| formula | space group | functional | ΔH$_f$ [eV/atom] |
|---|---|---|---|
| MgTiIrGa | F-43m | vdW-DF3-opt1 | -0.57 |
| orthorhombic Sn$_4$N$_4$At$_3$Br | Fmm2 | rVV10 | 0.00 |